When an unsupported 8-cation-layer (110) slab cleaved from ferroelectric o-ZrO2 (Pca21) (bare slab, in-plane cell relaxed, areas taken before relaxation, polar axis [001]) is calculated with r²SCAN+rVV10 (remark: not checked against measurements), the layer-averaged bond length for cation layer 1 (layer 1 outermost, both faces averaged) is 2.076 angstrom, the layer-averaged bond length for cation layer 2 (layer 1 outermost, both faces averaged) is 2.145 angstrom, the layer-averaged bond length for cation layer 3 (layer 1 outermost, both faces averaged) is 2.146 angstrom and the layer-averaged bond length for cation layer 4 (layer 1 outermost, both faces averaged) is 2.150 angstrom.
We ran LC-ωPBE-D3(BJ)/SMD//B3LYP-D4 with no outer waters and a literature proton hydration energy on the aqueous half-reaction [Ru(OH)(H2O)5]²⁺ + e⁻ ⇌ [Ru(OH)(H2O)5]⁺ (remark: the same calculation in ωB97M-V/SMD missed its lab check; the method's mean absolute error on like measurements is 0.44 V) and found that its standard reduction potential vs. SHE is -0.12 V.
When the (0001) surface of WC [P-6m2] (WC-type structure, 17.0 Å slab, with a stepped cut in a cell of 5.82 × 5.82 Å at 60°, on one of the slab's two faces, for the W atom 1.33 Å below the outermost atom) is calculated with r²SCAN, the q_Bader is 1.08 e and the shortest tungsten-carbon distance is 2.125 angstrom.
When an Ag interstitial in CuAu-I AlAs2Ga (alloy with ordered site occupancies) is calculated with HSE (remark: a lower state may be missing; the guest may have taken a host atom's site; less sure for a partly filled d or f shell; this method missed its lab check), the transition level ε(+1/-1) measured from the VBM is 1.55 eV and the transition level ε(+1/-1) measured down from the CBM is 0.29 eV.
We ran CCSD(T)//ωB97X-D3(BJ) on the electron-induced dipolar dissociation of gaseous YI2(OH) into I⁻ and YI(OH)⁺ (remark: not checked against measurements) and found that its E_th (thermochemical, 0 K) is 7.07 eV.
When charge-compensated Ba-doped tetragonal HfO2 (P42/nmc) with Ba on 3.12% of cation sites and vacancies on 1.56% of O sites (on a (111) polar-phase template at 0% epitaxial strain, in its own energetically favored orientation, one Hf31BaO63 quasirandom configuration) is calculated with GGA-PBEsol (remark: the same calculation in r2SCAN+rVV10 missed its lab check; the tetragonal cell is distorted, and is tetragonal only on average), the ε_r^S (static, mean) is 31.3, the static permittivity normal to the film at fixed strain, with its fourfold axis at about 55° to the film's normal is 30.8, the minimum principal static dielectric constant (clamped, constant strain) is 27.0, the ε_2^S (static, ε_1^S ≤ ε_2^S ≤ ε_3^S, principal values) is 30.0 and the ε_max^S (static, largest principal value) is 37.0.
We ran r²SCAN on a Ga atom (bonded to 5 O; 2.44 Å from the defect) at interstitial H (charge -1; as H on metal; nearest metals Ga at 1.6 Å, Ga at 2.4 Å, Ga at 2.9 Å, Ga at 3.0 Å and Zn at 3.1 Å) in Ga-Zn-O in the amorphous phase (Ga:Zn at. ratio 5:1) (remark: such values missed their lab check; a learned potential made the glass; usually not the lowest form at this charge) and found that its ⁷¹Ga QCC (C_Q) is 18.2 MHz and its quadrupolar asymmetry parameter η_Q is 0.29.
When an S atom (in C7H12HfNS; bonded to H and Hf; accepting an H bond from O, donating an H bond to O) of the adsorbed product of the step O-Hf(C5H5)(NMe2)2* + H2S → O-Hf(C5H5)(NMe2)(SH)* + HNMe2 (earlier: HfCp(NMe2)3 binds at O-H and loses NMe2 as HNMe2) on α-cristobalite SiO2 (101) with silanol number α_OH = 4.9 nm⁻² (single silanols) (surface coverage 0.61 nm⁻²) is calculated with r²SCAN ΔSCF on r²SCAN+rVV10 geometries (remark: not checked against measurements; the product may have lower forms), the ΔBE(S 2p3/2) vs. gas-phase H2S (reference S bonded to 2 H) is -2.34 eV, the initial-state part of BE(S 2p3/2) − BE(2p3/2 of S bonded to 2 H in H2S gas) is -0.34 eV and the S 2p3/2 BE shift due to final-state effects, referenced to S with 2 bonded H neighbors in H2S vapor is -2.00 eV.
When the reaction Ti(N(CH3)2)2Cl* → Ti(N(CH3)2)2* + Cl* on N/Ti-terminated TiN(100) is calculated with RPBE//rev-vdW-DF2, the reaction barrier measured from the adsorbed reactant is 0.90 eV.
When Au2Y [I4/mmm, no. 139] (cell and coordinates from the r²SCAN meta-GGA) is calculated with HSE, the ballistic conductance per unit area across the (001) plane is 0.454 ×10¹⁵ S/m², the ballistic conductance per unit area across the (100) plane is 0.422 ×10¹⁵ S/m², the ballistic conductance per unit area across the (110) plane is 0.441 ×10¹⁵ S/m², the ballistic conductance per unit area across the (101) plane is 0.440 ×10¹⁵ S/m² and the ballistic conductance per unit area across the (111) plane is 0.445 ×10¹⁵ S/m².
When subsurface interstitial H under the Rh(111) surface (the most weakly bound atom of an adsorbed layer of 14.2 H atoms/nm² (8 per cell), with the others left on the surface, most stable site up to 2.15 Å deep) is calculated with RPBE on rescaled rev-vdW-DF2 geometries (remark: the same calculation in rev-vdW-DF2 missed its lab check on pure metals), the energy referenced to hydrogen adsorbed on the surface is 0.60 eV.
We ran transition-state theory on rev-vdW-DF2//r²SCAN+rVV10 on the reaction O-[C3H9Si]* + MoO2Cl2 → O-MoOCl2(O[C3H9Si])* at a full inhibitor layer of (dimethylamino)trimethylsilane (bound by SiMe3(NMe2) + H* → SiC3H9* + C2H7N; 2.7 per nm²) on amorphous WO3 slab with a surface OH density of 4.1 per nm², modeling the native oxide on tungsten (1.46 nm² supercell, gas pressure 10 Pa) (remark: not checked against measurements; one patch of a glass that a learned potential made; with estimated vibrations) and found that its log10 k_fwd (k_fwd in s⁻¹, adsorbed reactant) at 400 °C is -1.7.
We ran LAK on r²SCAN geometries on an In atom (bonded to 6 O; 3.75 Å from the defect) at an O vacancy holding one H (charge -1; as H on metal; the missing O was bonded to 3 In and 1 Zn; nearest metals Ga at 1.6 Å, In at 1.7 Å, In at 2.4 Å, Zn at 3.0 Å and In at 3.6 Å) in amorphous In-Ga-Zn-O (In:Ga:Zn = 2:1:1) (remark: such values missed their lab check, which had only other elements; a learned potential made the glass; metals trap two of the electrons, and in HSE06 such forms are almost never as stable as charge +1; the sign means little, as η is near 1) and found that its ¹¹⁵In NMR quadrupolar coupling parameter C_Q is 140 MHz.
When the gas-phase dissociative ionization e⁻ + SiH3(OMe) → SiH2(OMe) + H⁺ + 2 e⁻ is calculated with PBE0-D3(BJ)//ωB97X-D3(BJ) (remark: not checked against measurements), the E_th (thermochemical, 0 K) is 17.35 eV.
When an O atom (bonded to 4 In at 2.20 to 2.39 Å) in amorphous In-Ga-Zn-O (In:Ga:Zn = 3:1:2) (melt-quench model no. 7, without defects) is calculated with LAK on r²SCAN geometries (remark: such values missed their lab check; a learned potential made the glass), the NQCC C_Q for ¹⁷O is 3.09 MHz.
We ran r²SCAN+rVV10//rev-vdW-DF2 on the reaction Ti(N(CH3)2)4* → Ti(CH3NCH2)(N(CH3)2)3* + H* on Si-terminated C54-TiSi2(111) precovered with 17.6 Ti per nm² (1.82 nm² surface supercell) (remark: the same calculation in rev-vdW-DF2 missed its lab check on clean surfaces' barriers; the program warned about an electronic state; the barrier may be too high, as the path starts above the reactants' lowest state) and found that its reaction barrier measured from the adsorbed reactant is 0.43 eV.
We ran rev-vdW-DF2//r²SCAN+rVV10 on PhSH adsorbed on β-Si3N4(0001) with 6.0 F and 6.0 NH per nm² (molecular adsorption, coverage 0.67 nm⁻²) (remark: not checked against measurements) and found that its ΔE_ads (negative means binding) is -0.48 eV.
We ran HSE on V_O in amorphous In-Zn-O (In:Zn = 1:3 at. ratio) (number of atoms: 153, sample index: 3) (remark: a learned potential made the glass; not checked against measurements; the RPA puts such levels lower in energy) and found that its E_CBM − ε(+2/0), each charge state in its own ground-state site is -0.47 eV.
When RuCp2 adsorbed on Si0.5Ge0.5(100)-(2×1), with one H on each dimer atom (molecular adsorption, coverage 0.82 nm⁻²) is calculated with r²SCAN+rVV10 (remark: one random arrangement of the alloy), the q_ads (Bader, net) is 0.00 e and the VL shift upon adsorption is -0.26 eV.
We ran HSE06 ΔSCF on r²SCAN+rVV10 geometries on a Si atom (bonded to 3 H and N) of gaseous (di-sec-butylamino)silane (SiH3(NsBu2)) (isolated gas-phase molecule) and found that its Si 2p3/2 XPS binding energy on the vacuum scale with single-line experimental calibration is 106.37 eV and its ΔBE(Si 2p3/2) vs. gas-phase SiH4 (reference Si bonded to 4 H) is -0.73 eV.
When a substrate-free HfO2 film 8 cation layers thick, cut parallel to the (011) plane of the monoclinic P21/c crystal (biaxially strained by -3%, no adsorbates) is calculated with r²SCAN+rVV10 (remark: not checked against measurements; the k-mesh can miss a band edge), the IP (average of both sides) is 7.32 eV, the mean electron affinity of the two faces is 2.69 eV and the calculated energy band gap (counting any surface states) is 4.64 eV.
When an In atom (with a share of the trapped electrons; neighbours O at 1.99, 2.20 and 2.21 Å; nearest metal Zn at 2.53 Å; 4.02 Å from the defect) at interstitial H (charge -1; as a hydroxyl; nearest metals Zn at 2.1 Å, Ga at 2.3 Å, Ga at 2.5 Å, In at 2.9 Å and In at 3.2 Å) in amorphous InGaZnO4 generated with a cooling rate of 270 K/ps is calculated with LAK ΔSCF on r²SCAN geometries (remark: not checked against measurements; a learned potential made the glass; metals trap two of the electrons, and in HSE06 such forms are almost never as stable as charge +1; includes a lasting rearrangement of the glass; without the cell's charged background, about 0.2 eV higher per unit of positive charge), the ΔE_B(In 3d) with respect to the pristine-film In average is -0.10 eV.
When the gas-phase ion-pair formation e⁻ + Rh(allyl)(CO)3 → Rh(CO)3⁻ + allyl⁺ + e⁻ is calculated with B2GP-PLYP-D3(BJ)//ωB97X-D3(BJ) (remark: not checked against measurements), the E_th (thermochemical, 0 K) is 7.92 eV.
We ran r²SCAN on the 84 O atoms in amorphous In-Ga-Zn-O (In:Ga:Zn = 1:1:4) (melt-quench model no. 2, without defects) (remark: not checked against measurements; a learned potential made the glass) and found that its mean initial-state O 1s core-level shift (CLS) of the 4 sites with 2 Ga and 1 Zn nearest neighbours, relative to the mean binding energy of all O sites is 0.08 eV, its mean initial-state O 1s core-level shift (CLS) of the 4 sites with 2 Ga and 2 Zn nearest neighbours, relative to the mean binding energy of all O sites is 0.98 eV, its mean initial-state O 1s core-level shift (CLS) of the 3 sites with 1 Ga and 2 Zn nearest neighbours, relative to the mean binding energy of all O sites is 0.00 eV, its mean initial-state O 1s core-level shift (CLS) of the 8 sites with 1 Ga and 3 Zn nearest neighbours, relative to the mean binding energy of all O sites is 0.19 eV, its mean initial-state O 1s core-level shift (CLS) of the 3 sites with 2 In and 1 Zn nearest neighbours, relative to the mean binding energy of all O sites is -0.72 eV and its mean initial-state O 1s core-level shift (CLS) of the 8 sites with 2 In and 2 Zn nearest neighbours, relative to the mean binding energy of all O sites is -0.05 eV.
We ran HSE06 (partly with r²SCAN force constants) + T-matrix and Boltzmann transport on C substituting for O in rock-salt magnesium oxide (1E20 defects/cm3 of charge +4, C shifted off its lattice site (interstitial-like, adjacent vacancy), phonon scattering by carriers not included) (remark: the same calculation in r2SCAN missed its lab check on dopants that give free carriers; the defect's scattering is probably a little low) and found that its κ_L at 200 K is 45.6 W m⁻¹ K⁻¹, its κ_L at 400 K is 26.3 W m⁻¹ K⁻¹ and its κ_L at 600 K is 18.5 W m⁻¹ K⁻¹.
We ran r²SCAN + T-matrix and Boltzmann transport on Mo on Ga's site in zinc-blende GaAs [F-43m] (charge -1, no free-carrier scattering) (remark: this method missed its lab check on dopants that give free carriers; the defect's scattering is probably a little low; the change in the bonds probably reaches beyond the atoms calculated) and found that its lattice heat conductivity for 1 × 10¹⁷ defects per cubic centimetre at 300 K is 42.6 W m⁻¹ K⁻¹, its lattice component of the thermal conductivity at 300 K with 1 × 10¹⁸ defects per cm³ is 42.5 W m⁻¹ K⁻¹, its phonon thermal conductivity at 300 K and a defect density of 1 × 10¹⁹ cm⁻³ is 41.7 W m⁻¹ K⁻¹, its κ_L at 300 K with 1 × 10²⁰ defects/cm³ is 35.7 W m⁻¹ K⁻¹ and its lattice thermal conductivity (LTC) with 1 × 10^21 defects/cm^3 at T = 300 K is 19.8 W m⁻¹ K⁻¹.
We ran r²SCAN on InP (indium phosphide) [F-43m, no. 216] (shear plane (110), shear direction [1-10], remaining stresses zero) and found that its ρv² of the slowest elastic wave under 42% shear strain is 1.2 GPa.
We ran RPBE on RuAl [Pm-3m] (under a constant hydrostatic pressure of 4 GPa, in tension along [100], other stresses relaxed, stress and strain counted from the hydrostatic state) (remark: not checked against measurements) and found that its tensile σ_ideal (first true-stress peak) is 22.7 GPa and its engineering tensile strain at peak stress is 15 %.
We ran HSE06 on r²SCAN+rVV10 geometries on the antipolar Pbca phase of Hf0.5Zr0.5O2 with La and Ta substituted on 3.12% and 3.12% of the cation sites, respectively (relaxed lattice parameters and positions (zero stress), one Hf15Zr15LaTaO64 SQS, no configurational averaging) (remark: not checked against measurements) and found that its calculated energy band gap (counting any defect levels) is 5.27 eV.
We ran RPBE//r²SCAN+rVV10 on the removal of one surface atom as Cu(g) on S-adsorbed Cu(111) (θ = 4.6 S/nm², initially adsorbate-free surface) (surface unit cell of 0.66 nm²) (remark: not checked against measurements; an upper bound) and found that its lowest-energy removal cost among the sites examined, any ligands taken off the surface is 3.47 eV.
We ran ωB97M-V//PBE0-D3(BJ) on the gas-phase reaction Ru(Me-amd)2(CO)2 → RuH(Me-amd)(CO)2 + CH3NC(CH3)NCH2 (Me-amd: N,N'-dimethylacetamidinate) (remark: not checked against measurements) and found that its enthalpy change for the reaction at 298 K is 190.7 kJ mol⁻¹.
When the splitting of Ni(CH2CHCH2)(CH2CCH2)* into Ni(CH2CHCH2)* and CH2CCH2* on the NiSi2(111) surface with silicon as the outermost layer is calculated with harmonic transition-state theory on RPBE//rev-vdW-DF2, the log10 k_f(200 °C) in s⁻¹ is 6.3, the log10 k_f(300 °C) in s⁻¹ is 7.5, the log10 k_f(400 °C) in s⁻¹ is 8.3 and the log10 of the reverse rate coefficient in s⁻¹ per surface site at 300 °C, for unit coverages of the reacting species is 2.4.